Calculated properties

Calculations on Cu at the Zn position (site 1 of 2) in hexagonal Zn<sub>3</sub>La<sub>4</sub>Si<sub>5</sub> [P-6m2] (on 1 of 9 sublattice sites) with DFT-r2SCAN yield a lattice constant a of 4.188 Å, a lattice constant c of 17.52 Å, a mean distance from the doped site to its 3 nearest neighbours of 2.376 Å and a change in volume per atom of -0.319 %.
With DFT-PBEsol, we obtain for monoclinic Y<sub>5</sub>LaAs<sub>3</sub>P<sub>3</sub> [Cm] an energy of formation of -1.61 eV/atom.